Relaxed structures from a DFT study of Y on In's site in InAlP2 (P-4m2)

They can include metastable forms and reference structures, such as a clean host or a free molecule. Learned potentials proposed many of the starting structures, and made any amorphous part.

A periodic cell (Al12In11P24Y), relaxed in r2SCAN with forces of up to 0.20 eV/Å left:
48
Lattice="-4.0164 -8.0328 -5.6938 4.0164 -8.0328 5.6938 -8.0328 4.0164 5.6938" pbc="T T T"
Y -4.017 -8.034 -5.677
Al -1.989 -10.071 -2.803
Al -6.04 -5.997 -2.808
Al -1.987 -5.994 -2.799
P -6.029 -8.029 -1.551
P -1.995 -8.032 -1.555
P -1.996 -12.086 -1.544
P -6.036 -3.993 -1.528
P -2.001 -3.987 -1.531
In -8.033 -8.025 -0.004
In -4.007 -8.017 -0.016
In -8.035 -4.003 0.017
In -4.016 -4.008 0.008
P -0.015 -10.05 1.524
P -3.999 -10.03 1.516
P -4.021 -6.02 1.548
P -0.019 -6.02 1.525
P -8.042 -6.024 1.556
P -8.04 -1.993 1.562
P -4.012 -2.002 1.558
P 0.007 -13.954 1.665
P 0.003 -2.111 1.666
Al -6.001 -10.029 2.797
Al -2.011 -10.045 2.834
Al -6.028 -6.025 2.841
Al -2.013 -6.022 2.839
Al -6.024 -2.005 2.845
Al -2.026 -2.035 2.891
P -5.934 -12.049 4.033
P 1.925 -8.042 4.023
P -6.024 -8.041 4.122
P -2.015 -8.037 4.119
P -6.026 -4.017 4.131
P -6.021 0.008 4.129
P -2.026 -4.04 4.165
In -8.024 -8.04 5.685
In -4.015 -8.04 5.675
In -0.006 -8.046 5.669
In -8.027 -4.018 5.692
In -4.032 -4.026 5.702
In 0.004 -4.022 5.687
In -8.023 0.005 5.689
P -4.016 -6.042 7.231
P 0.026 -6.04 7.22
P -4.018 -2.001 7.228
Al -6.043 -6.047 8.494
Al -1.983 -6.04 8.493
Al -6.045 -2.001 8.492

A periodic cell (Al12In11P24Y, charge +2), relaxed in r2SCAN with forces of up to 0.15 eV/Å left:
48
Lattice="-4.0164 -8.0328 -5.6938 4.0164 -8.0328 5.6938 -8.0328 4.0164 5.6938" pbc="T T T"
P -4.021 -6.848 -3.891
P -4.06 -9.227 -3.848
Al -2 -9.874 -2.752
Al -6.06 -6.143 -2.75
P -2.132 -12.024 -1.661
P -2.104 -4.049 -1.662
P -5.945 -4.063 -1.58
P -6.134 -8.01 -1.331
P -1.931 -8.006 -1.347
In -4.032 -12.047 0.027
In -7.906 -4.038 0.025
In -4.007 -4.012 0.043
In -4.022 -7.985 0.055
In -8.109 -8.006 0.187
P -0.041 -10.149 1.525
P -3.97 -10.025 1.512
P -0.068 -5.923 1.546
P -8.057 -5.971 1.646
P -4.042 -5.993 1.596
P -8.004 -2.028 1.571
P -4.002 -1.995 1.57
Al -5.939 -10.039 2.786
Al -2.032 -10.07 2.864
Al -6.027 -5.992 2.894
Al -2.061 -5.994 2.885
Al -9.982 -2.159 2.889
Al -6.002 -2.02 2.869
Al -2.086 -1.876 2.983
P 1.672 -8.068 3.845
P -5.691 -12.064 3.954
P -5.976 -8.065 4.131
P -2.056 -8.041 4.122
P -1.985 -3.966 4.134
P -5.955 0.039 4.141
P -5.999 -3.999 4.202
In -8.096 -7.783 5.369
In -8.075 -0.267 5.378
In -4.002 -8.053 5.731
In -0.063 -8.076 5.668
In -3.972 -3.996 5.704
In -7.949 -4.012 5.802
P 0.094 -6.073 7.173
P -3.963 -6.022 7.248
P -4.009 -2.037 7.321
Al -6.04 -6.087 8.402
Al -1.888 -6.039 8.45
Al -6.084 -1.985 8.45
Y -4.031 -4.072 10.788

A periodic cell (Al12In11P24Y, charge +4), relaxed in r2SCAN:
48
Lattice="-4.0164 -8.0328 -5.6938 4.0164 -8.0328 5.6938 -8.0328 4.0164 5.6938" pbc="T T T"
P -3.963 -7.021 -4.183
Al -5.937 -6.256 -2.884
Al -2.058 -9.914 -2.791
P -2.095 -4.119 -1.673
P -2.144 -12.001 -1.61
P -5.82 -4.211 -1.592
P -6.162 -8.092 -1.404
P -1.958 -8.079 -1.336
In -4.09 -7.795 -0.082
In -7.777 -3.976 -0.008
In 0.047 -7.954 0.148
In -8.14 -7.911 0.121
In -3.94 -4.088 0.082
P -0.093 -10.048 1.607
P -8.101 -5.895 1.604
P -0.086 -5.884 1.607
P -4.027 -2.056 1.592
P -8.031 -2.009 1.568
P -4.067 -6.065 1.689
P -0.045 -1.324 1.697
P -4.21 -10.524 2.036
Al 1.954 -10.097 2.795
Al -6.267 -9.665 2.839
Al -10.044 -2.248 2.831
Al -2.054 -6.049 2.939
Al 1.912 -6.012 2.855
Al -6.102 -5.855 2.913
Al -2.066 -1.971 2.921
Al -6.043 -1.927 2.875
Al -2.005 -10.151 3.018
P -5.302 -11.783 3.536
P 1.906 -8.075 4.018
P -2.044 -8.084 4.183
P -6.026 -7.846 4.247
P -2.033 -4.005 4.156
P -6.054 -3.88 4.226
P -6.019 0.205 4.15
In -8.162 -7.683 5.468
In -8.115 -0.128 5.502
In 0.014 -8.19 5.649
In -0.053 -4.097 5.69
In -4.017 -3.95 5.716
In -3.99 -7.997 5.794
P 0.176 -6.165 7.108
P -3.981 -5.931 7.31
P -4.154 -1.936 7.26
Al -1.807 -6.037 8.289
Y -3.635 -4.432 10.498

A periodic cell (Al12In11P24Y, charge +3, atomic moments summing to 0.6 μB), relaxed in r2SCAN with forces of up to 0.20 eV/Å left:
48
Lattice="-4.0164 -8.0328 -5.6938 4.0164 -8.0328 5.6938 -8.0328 4.0164 5.6938" pbc="T T T"
P -4.028 -6.861 -4.054
Al -2.042 -9.87 -2.831
Al -6.025 -6.164 -2.789
P -2.159 -11.998 -1.674
P -2.125 -4.077 -1.673
P -5.915 -4.086 -1.595
P -6.097 -8.039 -1.375
P -1.98 -8.023 -1.403
In -4.027 -7.998 0.061
In 0.031 -8.018 0.065
In -7.806 -4.046 0.105
In -3.999 -4.038 0.058
In -8.053 -8.023 0.189
P -0.069 -10.106 1.533
P -3.963 -10.041 1.54
P -0.095 -5.933 1.535
P -4.045 -6.016 1.613
P -7.986 -2.029 1.61
P -4.011 -2.023 1.584
P -0.051 -1.186 1.648
P -8.032 -5.999 1.665
Al -5.921 -9.978 2.831
Al 1.915 -5.972 2.763
Al -10.022 -2.176 2.838
Al -2.033 -10.066 2.904
Al -6.014 -5.987 2.932
Al -2.067 -5.996 2.904
Al -5.989 -2.029 2.912
Al -2.049 -1.885 2.919
P 1.571 -8.059 3.868
P -5.536 -12.046 3.965
P -1.993 -3.958 4.132
P -5.976 -8.04 4.198
P -2.08 -8.033 4.157
P -5.996 -4.001 4.24
P -5.938 0.026 4.186
In -8.131 -7.774 5.39
In -8.09 -0.24 5.382
In -0.112 -8.086 5.742
In -3.961 -3.987 5.733
In -0.029 -4.012 5.712
In -4.002 -8.042 5.799
P 0.088 -6.054 7.19
P -3.96 -5.987 7.326
P -3.996 -2.05 7.389
Al -6.071 -6.104 8.429
Al -1.87 -6.069 8.495
Y -4.003 -4.021 10.518

A periodic cell (Al24In23P48Y), relaxed in r2SCAN:
96
Lattice="0 8.0328 11.3876 8.0328 -12.0491 0 8.0328 12.0491 0" pbc="T T T"
In 8.039 -8.012 0.002
In 4.018 -4.018 0.003
In 8.037 -4.012 0.007
In 12.053 -4.017 0.002
In 8.034 -0.003 0
In 4.02 4.013 -0.001
In 8.037 8.008 0.007
Y 8.031 12.046 0.023
P 8.036 2.001 1.545
P 4.021 6.02 1.547
P 12.051 6.019 1.548
P 8.04 -9.944 1.647
P 8.037 -6.015 1.559
P 4.012 -2.008 1.553
P 8.034 -2.005 1.555
P 12.056 -2.008 1.552
P 4.015 2.005 1.553
P 12.058 2.006 1.551
P 8.035 6.004 1.553
P 8.033 9.941 1.652
Al 6.022 -6.024 2.85
Al 6.022 -2.009 2.848
Al 10.044 -2.009 2.848
Al 6.029 2.004 2.841
Al 10.041 2.002 2.84
Al 6.025 6.017 2.849
Al 10.044 6.016 2.849
Al 10.049 -6.023 2.851
Al 2.026 2.037 2.886
Al 14.049 2.035 2.879
Al 6.01 10.01 2.888
Al 10.056 10.012 2.889
P 6.027 -4.016 4.143
P 10.047 -4.016 4.143
P 2.01 0.003 4.144
P 6.027 0.001 4.138
P 10.047 0.001 4.137
P 14.063 0.001 4.137
P 6.037 4.007 4.136
P 10.037 4.005 4.135
P 2.035 4.036 4.17
P 14.043 4.033 4.167
P 6.009 8.006 4.171
P 10.061 8.007 4.168
In 8.037 -4.017 5.691
In 4.015 0.01 5.686
In 8.037 0.004 5.685
In 12.059 0.011 5.683
In 0.005 4.014 5.692
In 4.045 4.013 5.699
In 8.037 4.013 5.696
In 12.03 4.011 5.695
In 4.007 8.019 5.714
In 8.035 8.026 5.697
In 12.064 8.02 5.709
In 8.035 12.048 5.697
P 8.034 -6.03 7.237
P 8.035 -2.003 7.232
P 4.023 2.006 7.248
P 8.035 2.005 7.246
P 12.049 2.006 7.246
P 4.034 6.004 7.246
P 8.035 6.019 7.249
P 12.034 6.005 7.238
P 8.034 10.037 7.243
P 4.033 10.057 7.222
P 12.037 10.052 7.221
P 8.034 14.055 7.246
Al 6.006 -1.997 8.504
Al 10.061 -1.994 8.504
Al 6.028 2.005 8.546
Al 10.042 2.006 8.543
Al 2.025 6.007 8.514
Al 6.029 6.019 8.549
Al 10.038 6.02 8.546
Al 14.04 6.006 8.511
Al 6.026 10.041 8.538
Al 10.042 10.04 8.536
Al 6.025 14.057 8.541
Al 10.043 14.056 8.54
P 2.079 8.035 9.741
P 13.99 8.031 9.739
P 6.03 -0.007 9.835
P 10.046 -0.005 9.833
P 2.01 4.015 9.838
P 6.03 4.012 9.844
P 10.043 4.012 9.841
P 14.062 4.016 9.838
P 6.034 8.033 9.835
P 10.036 8.033 9.834
P 6.028 12.047 9.834
P 10.046 12.047 9.832
In 4.026 8.032 11.38
In 12.043 8.032 11.379
In 8.037 12.039 11.383
In 12.053 12.045 11.386

A periodic cell (Al12In11P24Y), relaxed in HSE06:
48
Lattice="-4.0164 -8.0328 -5.6938 4.0164 -8.0328 5.6938 -8.0328 4.0164 5.6938" pbc="T T T"
Y -4.017 -8.034 -5.679
Al -1.989 -10.07 -2.808
Al -6.038 -6 -2.812
Al -1.987 -5.994 -2.804
P -1.996 -8.032 -1.556
P -1.999 -12.085 -1.541
P -6.027 -8.03 -1.548
P -6.035 -3.995 -1.525
P -2 -3.986 -1.528
In -8.031 -8.028 -0.003
In -4.005 -8.018 -0.018
In -8.038 -4.003 0.012
In -4.015 -4.01 0.006
P -0.015 -10.053 1.519
P -4.001 -10.029 1.513
P -8.04 -6.023 1.548
P -4.022 -6.022 1.543
P -0.019 -6.017 1.52
P -8.039 -1.994 1.554
P -4.013 -2.003 1.551
P 0.008 -13.972 1.653
P 0.004 -2.093 1.654
Al -6.001 -10.032 2.803
Al -2.011 -10.044 2.836
Al -6.028 -6.024 2.842
Al -2.014 -6.023 2.84
Al -6.024 -2.005 2.846
Al -2.024 -2.033 2.886
P -5.951 -12.05 4.046
P 1.941 -8.04 4.035
P -6.027 -8.041 4.129
P -2.016 -8.036 4.128
P -6.028 -4.016 4.138
P -6.021 0.008 4.136
P -2.026 -4.037 4.167
In -8.028 -8.048 5.687
In -4.018 -8.037 5.678
In -0.001 -8.047 5.666
In -8.031 -4.018 5.693
In -4.032 -4.027 5.702
In 0.002 -4.022 5.688
In -8.024 0.012 5.692
P -4.015 -6.039 7.233
P 0.027 -6.043 7.214
P -4.017 -2.004 7.228
Al -6.043 -6.043 8.498
Al -1.98 -6.038 8.498
Al -6.046 -2.004 8.495

A periodic cell (Al12In11P24Y, charge +2), relaxed in HSE06 with forces of up to 0.15 eV/Å left:
48
Lattice="-4.0164 -8.0328 -5.6938 4.0164 -8.0328 5.6938 -8.0328 4.0164 5.6938" pbc="T T T"
P -4.061 -9.217 -3.858
P -4.028 -6.855 -3.895
Al -2.008 -9.87 -2.76
Al -6.058 -6.142 -2.75
P -2.148 -12.019 -1.655
P -2.115 -4.056 -1.66
P -5.939 -4.062 -1.571
P -1.914 -8.003 -1.352
P -6.142 -8.012 -1.334
In -4.036 -12.045 0.039
In -4.017 -7.982 0.036
In -7.918 -4.03 0.017
In -4.003 -4.016 0.047
In 0.088 -8.028 0.126
In -8.107 -8.009 0.196
P -0.034 -10.158 1.534
P -3.976 -10.007 1.506
P -8.06 -5.958 1.64
P -4.04 -6.003 1.588
P -0.056 -5.913 1.553
P -8.007 -2.034 1.568
P -3.997 -1.994 1.563
Al -5.942 -10.042 2.79
Al -2.036 -10.071 2.864
Al -6.026 -5.991 2.889
Al -2.061 -5.994 2.884
Al -9.993 -2.161 2.878
Al -5.998 -2.019 2.862
Al -2.079 -1.876 2.976
P 1.699 -8.071 3.856
P -5.732 -12.067 3.971
P -5.968 -8.064 4.136
P -2.055 -8.041 4.13
P -1.974 -3.965 4.134
P -6.01 -3.998 4.201
P -5.945 0.035 4.15
In -8.099 -7.774 5.36
In -8.077 -0.276 5.367
In -4.001 -8.05 5.739
In -0.051 -8.077 5.665
In -3.972 -4.002 5.69
P 0.09 -6.082 7.175
P -3.959 -6.012 7.239
P -4.006 -2.055 7.308
Al -6.029 -6.091 8.406
Al -1.893 -6.041 8.455
Al -6.071 -1.985 8.458
Y -4.045 -4.065 10.813

A periodic cell (Al12In11P24Y, charge +4), relaxed in HSE06:
48
Lattice="-4.0164 -8.0328 -5.6938 4.0164 -8.0328 5.6938 -8.0328 4.0164 5.6938" pbc="T T T"
P -3.969 -7.01 -4.16
Al -5.946 -6.244 -2.876
Al -2.071 -9.905 -2.799
P -2.115 -4.119 -1.675
P -2.152 -11.996 -1.613
P -5.826 -4.209 -1.568
P -6.166 -8.085 -1.402
P -1.943 -8.068 -1.343
In -4.08 -7.751 -0.126
In -7.782 -3.983 0.006
In -8.143 -7.915 0.129
In -3.941 -4.081 0.093
In 0.054 -7.97 0.162
P -0.095 -10.056 1.614
P -8.106 -5.903 1.605
P -0.083 -5.891 1.598
P -4.024 -2.054 1.591
P -8.023 -2.01 1.562
P -4.07 -6.066 1.682
P -0.046 -1.292 1.686
P -4.216 -10.556 2.05
Al 1.96 -10.09 2.797
Al -6.263 -9.668 2.832
Al -10.042 -2.239 2.822
Al -2.054 -6.048 2.93
Al 1.914 -6.012 2.85
Al -6.105 -5.862 2.91
Al -2.056 -1.963 2.913
Al -6.036 -1.936 2.878
Al -2.012 -10.156 3.03
P -5.299 -11.799 3.558
P 1.915 -8.07 4.034
P -2.04 -8.08 4.184
P -2.024 -4.002 4.15
P -6.054 -3.892 4.233
P -6.014 0.19 4.156
P -6.012 -7.848 4.251
In -8.16 -7.666 5.449
In -8.119 -0.197 5.446
In 0.011 -8.187 5.654
In -0.057 -4.104 5.694
In -4.011 -3.959 5.702
In -3.979 -7.999 5.794
P 0.165 -6.162 7.113
P -4.154 -1.95 7.25
P -3.987 -5.934 7.298
Al -1.824 -6.043 8.3
Y -3.629 -4.374 10.53

A periodic cell (Al12In11P24Y, charge +3, net moment 1 μB), relaxed in HSE06 with forces of up to 0.11 eV/Å left:
48
Lattice="-4.0164 -8.0328 -5.6938 4.0164 -8.0328 5.6938 -8.0328 4.0164 5.6938" pbc="T T T"
P -4.035 -6.866 -4.074
Al -2.06 -9.86 -2.835
Al -6.014 -6.172 -2.787
P -2.167 -11.985 -1.665
P -2.13 -4.091 -1.672
P -5.925 -4.09 -1.588
P -6.116 -8.039 -1.363
P -1.959 -8.023 -1.389
In -4.028 -8 0.049
In 0.046 -8.019 0.087
In -7.819 -4.039 0.112
In -3.997 -4.038 0.056
In -8.059 -8.028 0.208
P -0.064 -10.118 1.541
P -3.969 -10.039 1.537
P -0.08 -5.923 1.542
P -4.041 -6.02 1.599
P -7.998 -2.025 1.613
P -3.999 -2.023 1.578
P -0.05 -1.175 1.626
P -8.043 -5.99 1.67
Al -5.931 -9.972 2.826
Al 1.926 -5.968 2.776
Al -10.042 -2.189 2.832
Al -2.037 -10.067 2.905
Al -6.009 -5.99 2.922
Al -2.065 -5.99 2.899
Al -5.983 -2.026 2.898
Al -2.033 -1.875 2.911
P 1.597 -8.058 3.885
P -5.54 -12.052 3.954
P -1.989 -3.948 4.125
P -5.966 -8.038 4.204
P -2.077 -8.028 4.158
P -6.002 -4 4.232
P -5.932 0.017 4.198
In -8.128 -7.767 5.381
In -8.094 -0.246 5.379
In -0.108 -8.081 5.743
In -3.961 -3.997 5.715
In -0.038 -4.009 5.714
In -3.995 -8.036 5.804
P 0.088 -6.05 7.201
P -3.968 -5.978 7.317
P -4 -2.076 7.375
Al -6.067 -6.109 8.439
Al -1.884 -6.088 8.492
Y -3.996 -4.016 10.537

A periodic cell (Al12In11P24Y), relaxed in DD-RSH-CAM:
48
Lattice="-4.0164 -8.0328 -5.6938 4.0164 -8.0328 5.6938 -8.0328 4.0164 5.6938" pbc="T T T"
Y -4.017 -8.034 -5.678
Al -1.99 -10.07 -2.809
Al -6.038 -6 -2.812
Al -1.988 -5.994 -2.804
P -6.027 -8.03 -1.554
P -1.996 -8.032 -1.562
P -1.999 -12.085 -1.546
P -6.037 -3.996 -1.531
P -2.001 -3.987 -1.533
In -8.031 -8.028 -0.003
In -4.005 -8.018 -0.018
In -8.041 -4.003 0.011
In -4.016 -4.01 0.006
P -0.014 -10.054 1.525
P -4.001 -10.029 1.519
P -4.022 -6.023 1.549
P -0.019 -6.016 1.525
P -8.04 -6.023 1.553
P -8.039 -1.994 1.56
P -4.013 -2.003 1.556
P 0.007 -13.978 1.656
P 0.003 -2.087 1.656
Al -6.002 -10.032 2.804
Al -2.011 -10.044 2.836
Al -6.029 -6.024 2.843
Al -2.014 -6.022 2.84
Al -6.024 -2.005 2.846
Al -2.024 -2.033 2.885
P -5.958 -12.05 4.043
P 1.948 -8.04 4.033
P -6.026 -8.041 4.123
P -2.014 -8.035 4.123
P -6.028 -4.016 4.133
P -6.021 0.008 4.131
P -2.026 -4.037 4.161
In -8.028 -8.049 5.687
In -4.017 -8.036 5.678
In 0.002 -8.046 5.666
In -8.031 -4.018 5.693
In -4.032 -4.026 5.702
In 0.002 -4.022 5.688
In -8.024 0.014 5.692
P -4.015 -6.039 7.239
P 0.026 -6.042 7.219
P -4.017 -2.004 7.234
Al -6.042 -6.043 8.499
Al -1.98 -6.038 8.499
Al -6.045 -2.004 8.495

A periodic cell (Al12In11P24Y, charge +2), relaxed in DD-RSH-CAM:
48
Lattice="-4.0164 -8.0328 -5.6938 4.0164 -8.0328 5.6938 -8.0328 4.0164 5.6938" pbc="T T T"
P -4.06 -9.215 -3.854
P -4.024 -6.854 -3.888
Al -2.007 -9.87 -2.756
Al -6.057 -6.144 -2.748
P -2.145 -12.022 -1.664
P -2.115 -4.053 -1.668
P -5.945 -4.064 -1.58
P -1.916 -8.004 -1.35
P -6.141 -8.013 -1.335
In -4.035 -12.046 0.034
In -4.019 -7.984 0.041
In -7.915 -4.034 0.021
In -4.007 -4.014 0.044
In -8.113 -8.009 0.194
P -0.038 -10.159 1.537
P -3.971 -10.015 1.512
P -8.061 -5.965 1.648
P -4.042 -5.999 1.594
P -0.063 -5.913 1.556
P -8.007 -2.03 1.571
P -4 -1.997 1.571
Al -5.94 -10.043 2.787
Al -2.035 -10.07 2.866
Al -6.027 -5.992 2.891
Al -2.062 -5.992 2.884
Al -9.988 -2.161 2.883
Al -6 -2.02 2.865
Al -2.08 -1.875 2.977
P 1.692 -8.071 3.85
P -5.719 -12.066 3.962
P -5.97 -8.067 4.127
P -2.052 -8.039 4.122
P -1.978 -3.964 4.128
P -5.947 0.038 4.138
P -6.003 -4 4.197
In -8.099 -7.785 5.365
In -8.077 -0.267 5.369
In -4.001 -8.051 5.733
In -0.054 -8.077 5.669
In -3.971 -3.999 5.695
In -7.939 -4.013 5.82
P 0.094 -6.076 7.18
P -3.96 -6.017 7.243
P -4.006 -2.048 7.318
Al -6.031 -6.09 8.402
Al -1.893 -6.039 8.451
Al -6.075 -1.986 8.453
Y -4.039 -4.058 10.809

A periodic cell (Al12In11P24Y, charge +4), relaxed in DD-RSH-CAM with forces of up to 0.11 eV/Å left:
48
Lattice="-4.0164 -8.0328 -5.6938 4.0164 -8.0328 5.6938 -8.0328 4.0164 5.6938" pbc="T T T"
P -3.96 -7.025 -4.176
Al -5.933 -6.251 -2.884
Al -2.071 -9.906 -2.802
P -2.111 -4.121 -1.677
P -2.155 -11.995 -1.622
P -5.824 -4.213 -1.584
P -6.16 -8.09 -1.412
P -1.953 -8.073 -1.345
In -4.087 -7.792 -0.091
In -7.782 -3.981 -0.001
In -8.14 -7.912 0.124
In -3.942 -4.088 0.091
In 0.05 -7.957 0.158
P -0.096 -10.055 1.614
P -8.108 -5.899 1.607
P -0.081 -5.879 1.613
P -4.034 -2.056 1.598
P -8.022 -2.01 1.566
P -4.075 -6.072 1.696
P -0.049 -1.319 1.67
P -4.219 -10.537 2.049
Al 1.956 -10.095 2.801
Al -6.273 -9.668 2.844
Al -10.04 -2.244 2.822
Al -2.055 -6.05 2.934
Al 1.916 -6.013 2.857
Al -6.111 -5.857 2.914
Al -2.06 -1.966 2.907
Al -6.043 -1.926 2.886
Al -2.012 -10.155 3.024
P -5.303 -11.79 3.547
P 1.928 -8.073 4.03
P -2.024 -4.001 4.14
P -2.041 -8.084 4.18
P -6.012 -7.843 4.249
P -6.053 -3.885 4.229
P -6.016 0.208 4.153
In -8.163 -7.691 5.462
In -8.121 -0.15 5.478
In 0.017 -8.189 5.651
In -0.056 -4.094 5.691
In -4.009 -3.954 5.704
In -3.981 -7.995 5.798
P 0.175 -6.159 7.114
P -3.986 -5.924 7.312
P -4.156 -1.946 7.256
Al -1.814 -6.037 8.292
Y -3.62 -4.404 10.506

A periodic cell (Al12In11P24Y, charge +3, net moment 1 μB), relaxed in DD-RSH-CAM:
48
Lattice="-4.0164 -8.0328 -5.6938 4.0164 -8.0328 5.6938 -8.0328 4.0164 5.6938" pbc="T T T"
P -4.032 -6.864 -4.068
Al -2.058 -9.861 -2.832
Al -6.016 -6.171 -2.787
P -2.167 -11.99 -1.674
P -2.133 -4.086 -1.681
P -5.923 -4.089 -1.596
P -6.112 -8.04 -1.37
P -1.962 -8.022 -1.392
In -4.027 -7.998 0.052
In 0.048 -8.02 0.088
In -7.812 -4.045 0.115
In -3.999 -4.035 0.057
In -8.063 -8.029 0.203
P -0.066 -10.117 1.549
P -3.966 -10.04 1.541
P -0.084 -5.924 1.548
P -4.046 -6.017 1.608
P -7.995 -2.025 1.615
P -4.007 -2.023 1.587
P -0.05 -1.173 1.63
P -8.043 -5.999 1.676
Al -5.929 -9.972 2.824
Al 1.924 -5.971 2.772
Al -10.037 -2.186 2.835
Al -2.038 -10.065 2.907
Al -6.013 -5.991 2.926
Al -2.068 -5.989 2.9
Al -5.988 -2.029 2.906
Al -2.037 -1.876 2.91
P -5.528 -12.051 3.948
P 1.599 -8.059 3.886
P -1.988 -3.948 4.119
P -5.971 -8.041 4.197
P -2.077 -8.027 4.152
P -5.998 -4.004 4.231
P -5.934 0.02 4.188
In -8.132 -7.77 5.385
In -8.096 -0.245 5.377
In -0.111 -8.082 5.742
In -3.959 -3.992 5.719
In -0.036 -4.012 5.713
In -3.998 -8.039 5.798
P 0.088 -6.05 7.205
P -3.965 -5.983 7.319
P -3.999 -2.067 7.385
Al -6.064 -6.105 8.436
Al -1.884 -6.087 8.49
Y -3.987 -4.01 10.531
